{"compound": "tetragonal MoSi₂", "space_group": "I4/mmm", "system": "Si on the Mo site (Si_Mo)", "method": "r²SCAN", "relaxation volume V_rel calculated with a supercell of 225 lattice sites [Å^3]": 3.2, "distance from the point-defect atom to the closest silicon atom [Å]": 2.52, "Δr(Si), displacement of the defect atom from the site centre [Å]": 0.28, "net atomic charge of the Si defect atom from Bader analysis [e]": -0.02}
{"compound": "decomposition of the HF adsorbate to F and H adatoms on aluminum-terminated Al₃Ta(110)", "method": "rev-vdW-DF2", "F-H bond length in the transition state (breaking bond) [Å]": 1.12, "ν‡ (magnitude of the imaginary frequency, fixed slab) [cm⁻¹]": 620, "Q_ads^TS (Bader, net) [e]": -0.51, "zero-point energy correction to the forward activation energy [eV]": -0.11}